Q: What does r2SCAN give for Sn incorporated on the P sublattice (Sn_{P}) in ordered In0.5Al0.5P (#115)?
A: The number of unpaired spins in charge state +2 is 1, the number of unpaired spins in charge state +1 is 0.0, the number of unpaired spins in charge state 0 is 1, the number of unpaired spins in charge state -1 is 0.0, the μ_Sn in the PAW sphere at defect charge state q = +2 is 0.21 μ_B and the μ_Sn in the PAW sphere at defect charge state q = 0 is 0.21 μ_B.

Q: What does r2SCAN+rVV10 give for interstitial Ni (Ni_{i}) in ordered Ga0.5Al0.5Sb (#115) (ordered alloy) (remark: a lower state may be missing)?
A: The number of unpaired spins in charge state +1 is 1, the number of unpaired spins in charge state 0 is 0.0 and the μ_Ni in the PAW sphere at defect charge state q = +1 is 0.33 μ_B.